{"compound": "NH3-promoted aqueous hydrolysis of GeH3-H at the Ge-H bond", "system": "3 additional explicit water molecules, 1 M etchant, direct pathway without adduct formation", "method": "PBE0-D3(BJ)/SMD//B3LYP-D4", "remark": "this method missed its lab check", "Gibbs energy change ΔG for forming the prereaction complex from the separated reactants at 25 °C [kJ/mol]": 26.4, "Gibbs free energy of activation for Ge–O bond formation, Ge–H bond cleavage and H transfer at 25 °C relative to the separated reactants [kJ/mol]": 137.3, "G(product complex) − G(separated reactants) at 25 °C [kJ/mol]": 26.9}
{"compound": "combined attack of H3PO4 and H3O⁺ on a Si(OSiH3)(OH)2-OSiH3 cluster representing SiO2 with Si–O bond rupture in aqueous medium", "system": "reactants plus 3 explicit H2O, preformed etchant complex conc. 1 M, associative mechanism", "method": "PBE0-D3(BJ)/SMD//B3LYP-D4", "remark": "this method missed its lab check", "Gibbs energy change ΔG for forming the prereaction complex from the separated reactants at 25 °C [kJ/mol]": 21.3, "free energy of the Si–O bond-forming transition state TS1 relative to the isolated reactants at 25 °C [kJ/mol]": 71.8, "free-energy difference at 25 °C (first intermediate, an adduct, minus separated reactants) [kJ/mol]": 59.5, "Gibbs free energy of the second transition state (H transfer) relative to the separated reactants at 25 °C [kJ/mol]": 67.0, "Gibbs free energy of the second intermediate (adduct) relative to the separated reactants at 25 °C [kJ/mol]": 69.5, "G(product complex) − G(separated reactants) at 25 °C [kJ/mol]": 36.7}
{"compound": "the aqueous cleavage of the Ge-Ge bond of GeH2(GeH3)-GeH3 (a cluster model of germanium) by water", "system": "no further explicit waters, etchant at 1 mol/L, direct path with no adduct", "method": "ωB97M-V/C-PCM//B3LYP-D4", "remark": "this method missed its lab check", "Gibbs energy change ΔG for forming the prereaction complex from the separated reactants at 25 °C [kJ/mol]": 20.3, "Gibbs energy of the transition state relative to the separated reactants (Ge-O forming, Ge-Ge breaking and H transfer, 25 °C) [kJ/mol]": 201.8, "G(product complex) − G(separated reactants) at 25 °C [kJ/mol]": 38.3}
{"compound": "aqueous cleavage of the Ge-Ge bond of Ge(OGeH3)(GeH3)2-GeH3 (a cluster model of germanium under its native oxide) by HF2⁻", "system": "3 additional explicit water molecules, 1 M etchant, direct pathway without adduct formation", "method": "r²SCAN-D4/SMD//B3LYP-D4", "remark": "this method missed its lab check", "Gibbs energy change ΔG for forming the prereaction complex from the separated reactants at 25 °C [kJ/mol]": 20.4, "relative Gibbs free energy of TS1 (Ge-F bond making, Ge-Ge bond breaking, 25 °C, separated reactants = 0) [kJ/mol]": 119.2, "intermediate free energy referenced to the free reactants (bond broken, entering group bonded to the centre, 25 °C) [kJ/mol]": 107.9, "Gibbs free energy of the second transition state (H transfer) relative to the separated reactants at 25 °C [kJ/mol]": 113.7, "G(product complex) − G(separated reactants) at 25 °C [kJ/mol]": 17.7}
{"compound": "aqueous cleavage of the Si-O bond of Si(C(CH3)3)(CH3)2-OSiH3 (a cluster model of a silylated oxide or low-k film) by HF with H3O⁺", "system": "with 3 extra waters treated explicitly, 1 mol L⁻¹ preassembled etchant, direct pathway involving no adduct", "method": "LC-ωPBE-D3(BJ)/SMD//B3LYP-D4", "remark": "this method missed its lab check", "Gibbs energy change ΔG for forming the prereaction complex from the separated reactants at 25 °C [kJ/mol]": 20.6, "Gibbs energy of activation Δ‡G with respect to the separate reactants (Si-F forms as Si-O breaks, transfer of 3 H, T = 25 °C) [kJ/mol]": 108.6, "G(product complex) − G(separated reactants) at 25 °C [kJ/mol]": 14.9}
{"compound": "H3O⁺-mediated Hf–O bond hydrolysis in HfF3–OHf(OH)3 (HfO2 cluster model) in aqueous solution", "system": "1 M etchant, +3 explicit H2O, hydrolytic cleavage", "method": "ωB97M-V/C-PCM//B3LYP-D4", "remark": "this method missed its lab check; includes the metal's uptake of water; the metal may hold too few waters; forms with a further bridge, which can be much lower, were left out", "Gibbs energy change ΔG for forming the prereaction complex from the separated reactants at 25 °C [kJ/mol]": -191.1, "Gibbs energy of activation Δ‡G from separated reactants (hafnium–oxygen bond cleavage, T = 25 °C) [kJ/mol]": -112.2, "G(product complex) − G(separated reactants) at 25 °C [kJ/mol]": -137.6}
{"compound": "the aqueous cleavage of the In-N bond of In(NH2)2(NH3)-NHIn(NH2)2(NH3) (a cluster model of InN) by H2O2 (keeping its O-O bond)", "system": "3 further explicit waters, etchant at 1 mol/L, a path on which the metal first binds the new group", "method": "LC-ωPBE-D3(BJ)/SMD//B3LYP-D4", "remark": "this method missed its lab check; includes the metal's uptake of water; the metal may hold too few waters; forms with a further bridge, which can be much lower, were left out", "Gibbs energy change ΔG for forming the prereaction complex from the separated reactants at 25 °C [kJ/mol]": -204.7, "free energy of the In–O bond-forming transition state TS1 relative to the isolated reactants at 25 °C [kJ/mol]": -188.0, "free energy at 25 °C of the intermediate with the bond unbroken and a new non-aqua ligand on the metal centre, relative to the isolated reactants [kJ/mol]": -217.7, "ΔG of TS2 vs. separated reactants (In–N cleavage, 25 °C) [kJ/mol]": -171.5, "G(product complex) − G(separated reactants) at 25 °C [kJ/mol]": -198.4}
{"compound": "breaking of the silicon-oxygen (Si-O) bond of Si(CF3)(OH)2-OSiH3, a cluster model of a low-k film or a silane monolayer, by H3PO4 in water", "system": "3 extra explicit H2O, [etchant] = 1 M, associative pathway", "method": "r²SCAN-D4/SMD//B3LYP-D4", "remark": "this method missed its lab check", "Gibbs energy change ΔG for forming the prereaction complex from the separated reactants at 25 °C [kJ/mol]": 13.5, "free energy of the Si–O bond-forming transition state TS1 relative to the isolated reactants at 25 °C [kJ/mol]": 27.4, "free-energy difference at 25 °C (first intermediate, an adduct, minus separated reactants) [kJ/mol]": 19.2, "Gibbs free energy of the second intermediate (adduct) relative to the separated reactants at 25 °C [kJ/mol]": 33.4, "relative Gibbs energy of TS3 (Si-O scission, 25 °C, separated reactants = 0) [kJ/mol]": 46.6, "G(product complex) − G(separated reactants) at 25 °C [kJ/mol]": 18.1}
{"compound": "aqueous-phase scission of the germanium–silicon bond in Ge(SiH3)2(OH)-SiH3 (a molecular model for SiGe) by the NH2O⁻ ion", "system": "3 extra explicit H2O, [etchant] = 1 M, associative pathway", "method": "ωB97M-V/C-PCM//B3LYP-D4", "remark": "this method missed its lab check", "Gibbs energy change ΔG for forming the prereaction complex from the separated reactants at 25 °C [kJ/mol]": -4.3, "Gibbs free energy of the first transition state (Ge-O bond formation and H transfer) relative to the separated reactants at 25 °C [kJ/mol]": 15.0, "free-energy difference at 25 °C (first intermediate, an adduct, minus separated reactants) [kJ/mol]": 10.4, "free energy of intermediate 2, with the bond cleaved and a new group on the centre, relative to the isolated reactants at 25 °C [kJ/mol]": 62.7, "G(TS3, H transfer) − G(isolated reactants) at 25 °C [kJ/mol]": 76.6, "G(product complex) − G(separated reactants) at 25 °C [kJ/mol]": -3.1}
{"compound": "Si-O bond-breaking step in the wet etch of SiF3-OTi(OH)3 (cluster model of Ti silicate) by aqueous F⁻", "system": "3 extra explicit H2O, [etchant] = 1 M, associative pathway", "method": "ωB97M-V/C-PCM//B3LYP-D4", "remark": "this method missed its lab check; includes the metal's uptake of water; the metal may hold too few waters; forms with a further bridge, which can be much lower, were left out", "Gibbs energy change ΔG for forming the prereaction complex from the separated reactants at 25 °C [kJ/mol]": -1.3, "free energy of the Si–F bond-forming transition state TS1 relative to the isolated reactants at 25 °C [kJ/mol]": 2.0, "free-energy difference at 25 °C (first intermediate, an adduct, minus separated reactants) [kJ/mol]": -30.7, "Gibbs energy of the Si–O bond-forming transition state (TS2) at 25 °C measured from the reactants at infinite separation [kJ/mol]": -11.4, "Gibbs free energy of the second intermediate (adduct) relative to the separated reactants at 25 °C [kJ/mol]": -27.0, "G(TS3, H transfer) − G(isolated reactants) at 25 °C [kJ/mol]": -22.2}
{"compound": "the aqueous cleavage of the Si-O bond of Si(OH)3-OB(OH)2 (a cluster model of borosilicate glass) by HO2⁻ (keeping its O-O bond)", "system": "3 further explicit waters, etchant at 1 mol/L, associative path", "method": "LC-ωPBE-D3(BJ)/SMD//B3LYP-D4", "remark": "this method missed its lab check", "Gibbs energy change ΔG for forming the prereaction complex from the separated reactants at 25 °C [kJ/mol]": -18.7, "free energy of the Si–O bond-forming transition state TS1 relative to the isolated reactants at 25 °C [kJ/mol]": 18.0, "ΔG(INT) vs. separated reactants (adduct, 25 °C) [kJ/mol]": -0.9, "ΔG(TS2, Si–O cleavage + H transfer) vs. separated reactants at 25 °C [kJ/mol]": 38.7, "G(product complex) − G(separated reactants) at 25 °C [kJ/mol]": 4.8}
{"compound": "SiH2(OH)-SiH3 + HF2⁻ + NH4⁺ (aqueous Si–Si cleavage, Si cluster model)", "system": "reactants plus 3 explicit H2O, preformed etchant complex conc. 1 M, associative mechanism", "method": "ωB97M-V/C-PCM//B3LYP-D4", "remark": "this method missed its lab check", "Gibbs energy change ΔG for forming the prereaction complex from the separated reactants at 25 °C [kJ/mol]": 25.6, "free-energy difference at 25 °C (first intermediate, an adduct, minus separated reactants) [kJ/mol]": 18.4, "Gibbs energy of the Si–F bond-forming transition state (TS2) at 25 °C measured from the reactants at infinite separation [kJ/mol]": 64.6, "Gibbs free energy of the second intermediate (adduct) relative to the separated reactants at 25 °C [kJ/mol]": 44.7, "G(TS3) − G(separated reactants), Si–Si breaks, 25 °C [kJ/mol]": 71.8, "relative free energy ΔG of the bond-cleaved intermediate Int3 bearing a new group on the centre at 25 °C (separated reactants taken as zero) [kJ/mol]": 44.7}
{"compound": "aqueous oxidation of the Si-Si bond of SiH(OSiH3)2-SiH3 (a cluster model of silicon's native oxide) by peracetic acid with HF", "system": "3 extra explicit H2O, preassociated etchant at 1 mol/L, multistep oxidation", "method": "r²SCAN-D4/SMD//B3LYP-D4", "remark": "this method missed its lab check", "Gibbs energy change ΔG for forming the prereaction complex from the separated reactants at 25 °C [kJ/mol]": 28.4, "free energy of activation from the separated reactants to the first transition state at 25 °C (Si–O bond formation with 3 hydrogen transfers) [kJ/mol]": 60.3, "ΔG(INT) vs. separated reactants (adduct, 25 °C) [kJ/mol]": 55.7, "Gibbs free energy change from the separate reactants to transition state 2 (Si–O bond formation, Si–Si and O–O bond rupture, H transfer) at 25 °C [kJ/mol]": 60.3, "G(product complex) − G(separated reactants) at 25 °C [kJ/mol]": -517.5}
{"compound": "the aqueous cleavage of the Ge-H bond of GeH3-H by NH2O⁻", "system": "3 further explicit waters, etchant at 1 mol/L, direct path with no adduct", "method": "r²SCAN-D4/SMD//B3LYP-D4", "remark": "this method missed its lab check", "Gibbs energy change ΔG for forming the prereaction complex from the separated reactants at 25 °C [kJ/mol]": 22.9, "intermediate free energy referenced to the free reactants (bond broken, entering group bonded to the centre, 25 °C) [kJ/mol]": 113.1, "Gibbs free energy of the second transition state (H transfer) relative to the separated reactants at 25 °C [kJ/mol]": 109.8, "G(product complex) − G(separated reactants) at 25 °C [kJ/mol]": 15.5}
{"compound": "NH3-assisted H2O2 oxidation of the Si–H bond in SiH2(SiH3)-H in water (Si cluster model)", "system": "3 extra explicit H2O, preassociated etchant at 1 mol/L, multistep oxidation", "method": "ωB97M-V/SMD//B3LYP-D4", "remark": "this method missed its lab check", "Gibbs energy change ΔG for forming the prereaction complex from the separated reactants at 25 °C [kJ/mol]": 28.3, "free energy of the Si–O bond-forming transition state TS1 relative to the isolated reactants at 25 °C [kJ/mol]": 63.7, "ΔG(INT) vs. separated reactants (adduct, 25 °C) [kJ/mol]": 57.7, "ΔG‡ of TS2 measured from the separated reactants at 25 °C (H–O formation with Si–H and O–O scission) [kJ/mol]": 112.7, "G(product complex) − G(separated reactants) at 25 °C [kJ/mol]": -388.0}
{"compound": "F⁻ attack on the Si-N bond of Si(NH2)2-NH in the Si(NH2)2NH(SiH2NH)3 ring, a silicon nitride cluster model, in water", "system": "3 extra explicit H2O, [etchant] = 1 M, associative pathway", "method": "ωB97M-V/SMD//B3LYP-D4", "remark": "this method missed its lab check", "Gibbs energy change ΔG for forming the prereaction complex from the separated reactants at 25 °C [kJ/mol]": 25.2, "free energy of the Si–F bond-forming transition state TS1 relative to the isolated reactants at 25 °C [kJ/mol]": 71.5, "free-energy difference at 25 °C (first intermediate, an adduct, minus separated reactants) [kJ/mol]": 32.8, "Gibbs free energy of the second transition state (H transfer) relative to the separated reactants at 25 °C [kJ/mol]": 88.7, "Gibbs free energy of the second intermediate (adduct) relative to the separated reactants at 25 °C [kJ/mol]": 82.3, "free energy of adduct intermediate IM3 with respect to the isolated reactants at 25 °C [kJ/mol]": 82.6}
{"compound": "aqueous-phase scission of the silicon–oxygen bond in SiF3-OSiH3 (a molecular model for SiO2) by the OH⁻ ion", "system": "2 extra explicit H2O, [etchant] = 1 M, associative pathway", "method": "r²SCAN-D4/SMD//B3LYP-D4", "remark": "this method missed its lab check", "Gibbs energy change ΔG for forming the prereaction complex from the separated reactants at 25 °C [kJ/mol]": 27.0, "free-energy difference at 25 °C (first intermediate, an adduct, minus separated reactants) [kJ/mol]": -85.4, "Gibbs energy of the Si–O bond-forming transition state (TS2) at 25 °C measured from the reactants at infinite separation [kJ/mol]": -55.7, "Gibbs free energy of the second intermediate (adduct) relative to the separated reactants at 25 °C [kJ/mol]": -56.4, "relative Gibbs energy of transition state 3 (Si-O cleavage and 2 H transfers, separated reactants = 0, 25 °C) [kJ/mol]": -25.6, "G(product complex) − G(separated reactants) at 25 °C [kJ/mol]": -83.2}
{"compound": "aqueous-phase scission of the silicon–germanium bond in Si(GeH3)(OH)2-GeH3 (a molecular model for SiGe) by the HF2⁻ ion", "system": "cluster-continuum, 1 added explicit waters, etchant at 1 M, addition–elimination via an adduct", "method": "PBE0-D3(BJ)/SMD//B3LYP-D4", "remark": "this method missed its lab check; with so few waters the separated reactants lie too high, so the etchant seems too reactive", "Gibbs energy change ΔG for forming the prereaction complex from the separated reactants at 25 °C [kJ/mol]": 4.8, "free energy of the Si–F bond-forming transition state TS1 relative to the isolated reactants at 25 °C [kJ/mol]": 51.6, "free-energy difference at 25 °C (first intermediate, an adduct, minus separated reactants) [kJ/mol]": 30.8, "ΔG of TS2 vs. separated reactants (Si–Ge cleavage, 25 °C) [kJ/mol]": 45.1, "free energy of intermediate 2, with the bond cleaved and a new group on the centre, relative to the isolated reactants at 25 °C [kJ/mol]": 22.5, "ΔG‡ of TS3 (step with 2 H transfers) with respect to the separated reactants at 25 °C [kJ/mol]": 20.7}
{"compound": "aqueous cleavage of the Ge-Si bond of Ge(OH)-Si at a corner of a ten-atom cage cut from silicon and capped with H, as on a (111) face, with Si elsewhere (a cluster model of SiGe) by HF2⁻", "system": "3 additional explicit water molecules, 1 M etchant, direct pathway without adduct formation", "method": "ωB97M-V/SMD//B3LYP-D4", "remark": "this method missed its lab check", "Gibbs energy change ΔG for forming the prereaction complex from the separated reactants at 25 °C [kJ/mol]": 20.6, "Gibbs energy of activation Δ‡G with respect to the separate reactants (Ge-F forms as Ge-Si breaks, transfer of 2 H, T = 25 °C) [kJ/mol]": 145.1, "G(product complex) − G(separated reactants) at 25 °C [kJ/mol]": 17.7}
{"compound": "Si(SiH3)2F-SiH3 + OH⁻ + N(CH3)4⁺ (aqueous Si–Si cleavage, Si cluster model)", "system": "reactants plus 3 explicit H2O, preformed etchant complex conc. 1 M, associative mechanism", "method": "PBE0-D3(BJ)/SMD//B3LYP-D4", "remark": "this method missed its lab check", "Gibbs energy change ΔG for forming the prereaction complex from the separated reactants at 25 °C [kJ/mol]": 19.9, "ΔG(INT) vs. separated reactants (adduct, 25 °C) [kJ/mol]": -4.7, "free-energy change at 25 °C on going from the separated reactants to the second transition state (in which Si–Si breaks and H is transferred) [kJ/mol]": 21.0, "G(product complex) − G(separated reactants) at 25 °C [kJ/mol]": -85.6}
{"compound": "the aqueous cleavage of the Hf-N bond of Hf(OH)3-NHHf(OH)3 (a cluster model of the oxidised surface of a nitride of Hf) by OH⁻", "system": "3 further explicit waters, etchant at 1 mol/L, hydrolysis", "method": "r²SCAN-D4/SMD//B3LYP-D4", "remark": "this method missed its lab check; includes the metal's uptake of water; the metal may hold too few waters; forms with a further bridge, which can be much lower, were left out", "Gibbs energy change ΔG for forming the prereaction complex from the separated reactants at 25 °C [kJ/mol]": -196.5, "Gibbs energy of activation Δ‡G from separated reactants (hafnium–nitrogen bond cleavage, T = 25 °C) [kJ/mol]": -144.8, "G(product complex) − G(separated reactants) at 25 °C [kJ/mol]": -227.8}
{"compound": "the aqueous cleavage of the Si-C bond of Si(OH)3-CH3 (a cluster model of a low-k organosilicate) by HF2⁻", "system": "1 further explicit water, etchant at 1 mol/L, associative path", "method": "r²SCAN-D4/SMD//B3LYP-D4", "remark": "this method missed its lab check; with so few waters the separated reactants lie too high, so the etchant seems too reactive", "Gibbs energy change ΔG for forming the prereaction complex from the separated reactants at 25 °C [kJ/mol]": -0.2, "free energy of the Si–F bond-forming transition state TS1 relative to the isolated reactants at 25 °C [kJ/mol]": 56.0, "ΔG(INT) vs. separated reactants (adduct, 25 °C) [kJ/mol]": 38.4, "free energy of the second transition state (Si–C bond breaking and hydrogen transfer) relative to the isolated reactants at 25 °C [kJ/mol]": 135.0, "G(product complex) − G(separated reactants) at 25 °C [kJ/mol]": -92.4}
{"compound": "aqueous HO2⁻ etching step that cleaves the Si-O bond of Si(CH3)2(OH)-OSiH3 (low-k organosilicate cluster model) while keeping the O-O bond of HO2⁻", "system": "3 extra explicit H2O, [etchant] = 1 M, associative pathway", "method": "LC-ωPBE-D3(BJ)/SMD//B3LYP-D4", "remark": "this method missed its lab check", "Gibbs energy change ΔG for forming the prereaction complex from the separated reactants at 25 °C [kJ/mol]": -3.3, "free energy of the Si–O bond-forming transition state TS1 relative to the isolated reactants at 25 °C [kJ/mol]": 47.2, "ΔG(INT) vs. separated reactants (adduct, 25 °C) [kJ/mol]": 40.2, "ΔG of TS2 vs. separated reactants (Si–O cleavage, 25 °C) [kJ/mol]": 61.1, "G(product complex) − G(separated reactants) at 25 °C [kJ/mol]": 13.5}
{"compound": "the aqueous oxidation of the Ge-Ge bond of GeH2(GeH3)-GeH3 (a cluster model of germanium) by HO2⁻", "system": "4 further explicit waters, etchant at 1 mol/L, one-step oxidation", "method": "r²SCAN-D4/SMD//B3LYP-D4", "remark": "this method missed its lab check", "Gibbs energy change ΔG for forming the prereaction complex from the separated reactants at 25 °C [kJ/mol]": 18.9, "TS free energy vs. isolated reactants (2 new Ge-O bonds, Ge-Ge and O-O cleaved, H transfer) at 25 °C [kJ/mol]": 82.9, "G(product complex) − G(separated reactants) at 25 °C [kJ/mol]": -318.5}